DFT results

When NbMoN (P4/nmm) (+2% biaxial strain in the (001) plane, other dimensions held) is calculated with BLYP, the DOS within ~0.2 eV of EF is 0.380 states/eV per atom, the strain energy per atom is 20.44 meV per atom and the avg. in-plane stress (+ = tension) is 11.54 GPa.
We ran r2SCAN+D3(BJ) on Hf3S4Te2 (C2/m) and found that its DOS within ~0.2 eV of EF is 0.098 states/eV per atom, its isotropic shear modulus μ (Hill approximation) is 20.81 GPa, its Young's modulus (Voigt–Reuss–Hill average) is 49.84 GPa and its Hill-averaged Poisson ratio is 0.198.
We ran HSE on Ba4Zr3PbO12 (Im-3m) (+1.6% uniaxial strain along [111], other dimensions held) and found that its computed VBM–CBM gap is 3.78 eV.
When monoclinic Ba2BiTaO6 is calculated with r2SCAN+D3(BJ), the relative permittivity εr (electronic contribution, averaged over directions) is 5.140 and the long-wavelength index of refraction (isotropic average) is 2.267.
We ran HSE on SrAgZnGe2 (No. 119) and found that its softest optical mode frequency at q = 0 (negative if unstable) is 57.03 1/cm.
We ran GGA-PBEsol on In3Al3PN5 (No. 156) and found that its DOS within ~0.4 eV of EF is 0.146 states/eV per atom, its isotropic shear modulus μ (Hill approximation) is 50.24 GPa, its Young's modulus (Voigt–Reuss–Hill average) is 134.0 GPa, its second-order elastic constant C11 is 198.3 GPa, its second-order elastic constant C12 is 79.54 GPa and its second-order elastic constant C13 is 102.7 GPa.
When Hf5Ga2C3 (No. 166) (at 8 GPa) is calculated with PET-OMAD-S (machine-learned potential), the softest optical mode frequency at q = 0 (negative if unstable) is 51.59 1/cm.
We ran r²SCAN on La2IrRh (No. 225) and found that its formation energy is -0.67 eV per atom.
When In2Si2S3O3 (No. 1) (+1% uniaxial strain along [001]) is calculated with B3PW91, the computed minimum direct band gap is 3.265 eV.
When TiW2Ir (P42/mmc) is calculated with LAK, the formation energy is -0.32 eV per atom.
We ran PET-OMAD-S (machine-learned potential) on LiTiPdGa (F-43m) (remark: without LO-TO splitting) and found that its highest optical phonon frequency at Γ is 418 1/cm.
When GeSi7 (No. 215) (+1.2% uniaxial strain along [111]) is calculated with GGA-PBEsol, the strain energy per atom is 1.551 meV per atom and the σ (uniaxial, tension positive) is 2.041 GPa.
When Fe2AlSi (No. 123) (-2.4% biaxial strain in the (100) plane) is calculated with MS-B86bl, the volume per atom is 10.6 Å³ per atom.
We ran GGA-PBEsol on InGaAlBSb4 (I-4) (remark: doubtful) and found that its electron effective mass is 0.23 m_e.
When Sr2CaO3 (No. 164) (+0.5% biaxial strain in the (0001) plane) is calculated with rSCAN, the strain energy per atom is 0.437 meV per atom and the avg. in-plane stress (+ = tension) is 0.969 GPa.
When ZrReSeTe3 (No. 156) is calculated with rVV10, the volume per atom is 27.7 Å³ per atom.
When K2HSCl (No. 11) is calculated with PET-MAD-S 1.6 (machine-learned potential), the softest optical mode frequency at q = 0 (negative if unstable) is 55.59 1/cm.
We ran GGA-PBEsol on hexagonal HfB2 and found that its formation energy is -1.08 eV per atom. In the lab, HfB2 (P6/mmm) shows a formation enthalpy of -80 kcal/mol, or -1.16 eV/atom (298 K).
When Ta2SiP (P4mm) is calculated with r²SCAN, the basal-plane ρλ is 10.59 10⁻¹⁶ Ω m² and the product of resistivity and electron mean free path along the c direction is 31.96 10⁻¹⁶ Ω m².
When ScGaN2 (Pmm2) is calculated with LDA (remark: doubtful: it includes the strain energy of another functional's geometry), the formation energy is -1.29 eV per atom.
When Mo2TaSi3 (No. 38) is calculated with HSE, the formation energy is -0.20 eV per atom.
When K2HOCl (No. 11) (+2% uniaxial strain along [001]) is calculated with r²SCAN, the static relative permittivity is 6.0.
We ran HSE06+D3(BJ) on Sn2S3Se (No. 164) and found that its computed VBM–CBM gap is 1.91 eV.
When PbZn3TeS3 (No. 6) is calculated with HSE, the max. Γ phonon freq. (computed cell) is 311.2 1/cm.
We ran GGA-PBEsol on Sr5Ga (No. 123) and found that its bulk modulus B0 is 16 GPa.
We ran PET-MAD-S 1.6 (machine-learned potential) on W3TaRh2 (Fmm2) (remark: without LO-TO splitting) and found that its highest optical phonon frequency at Γ is 340 1/cm.
We ran PET-OMAD-S+D3(BJ) (machine-learned potential) on KHgSb (No. 194) and found that its volume per atom is 30.8 Å³ per atom.
When Cu3Te2 (No. 164) is calculated with LDA, the DOS within ~0.2 eV of EF is 0.356 states/eV per atom.
We ran r²SCAN on Mg2Au2Al (No. 12) and found that its unit-cell edge length a is 8.962 Å, its density is 8.324 g/cm^3, its average distance from each atom to its closest neighbor is 2.673 Å and its average distance between Au and its 10 nearest neighbours is 2.812 Å.
When Cd2Hg2SeTe3 (No. 160) is calculated with TASK, the electron effective mass is 0.04 m_e.
When CsRbCa2Sb2 (No. 99) is calculated with r²SCAN, the formation energy is -1.01 eV per atom.
When MgCdS2 (R-3m) is calculated with LDA, the volume per atom is 22.9 Å³ per atom.